Simulation summary

Heusler GaCo2Fe, pressurized to 4.5 GPa by PBEsol+DMFT → highest long-lived on-site d-electron moment in the paramagnetic (PM) phase 2.571 μB, max. d-shell μ_inst 2.778 μB
Au5Fe2Si (#55) by PBEsol+DMFT (remark: not the ground state) → highest long-lived on-site d-electron moment in the paramagnetic (PM) phase 2.797 μB, max. d-shell μ_inst 2.885 μB